Computed values

monoclinic Al2 Mg2 S6 Zn1 in C2/m was studied in DFT-PBEsol (remark: doubtful), where its conduction-band effective mass equals 0.40 mₑ.
Within DFT-r2SCAN, rhombohedral Bi1 Cl6 Cs1 in R-3m is found to have a conduction-band effective mass of 0.60 mₑ.
Within DFT (LDA), NaCdAsO4 in I-4 is found to have a conduction-band effective mass of 0.43 mₑ.
Within DFT (LDA), monoclinic Ge2 Li1 P3 in Cc is found to have a conduction-band effective mass of 0.21 mₑ.
orthorhombic Li3 Pd2 Pt1 Sc3 Si3 in Imm2 was studied in GAM, where its conduction-band effective mass equals 0.87 mₑ.
rhombohedral B2 O6 Pb1 Sn1 in R-3 was studied in TASK, where its conduction-band effective mass equals 0.57 mₑ.
Within mBJ, Nb2SbO7F in Cmmm (-1.5% biaxial strain in the (001) plane) is found to have a conduction-band effective mass of 0.90 mₑ.
Within DFT-PBEsol, monoclinic Cd5 Pb3 S7 Te1 in Cm is found to have a conduction-band effective mass of 0.44 mₑ.